Formula & Space group & System & Method & Conductivity effective mass of holes from the HSE06 band structure [m0] \\
\hline
B2SSe3W & P3m1 & carriers: holes & a thermal average over PBEsol's bands (fitted to HSE06's, with spin-orbit coupling) & 0.606 \\
HSeY & P63/mmc & carriers: holes & a thermal average over PBEsol's bands (fitted to HSE06's) & 0.270 \\
chalcopyrite AlLiTe2 & - & carriers: holes & a thermal average over PBEsol's bands (fitted to HSE06's, with spin-orbit coupling) & 0.646 \\
H2Mg & I41/amd & carriers: holes & a thermal average over PBEsol's bands (fitted to HSE06's) & 0.790 \\
AsCaPZn2 & P3m1 & carriers: holes & a thermal average over PBEsol's bands (fitted to HSE06's, with spin-orbit coupling) & 0.340 \\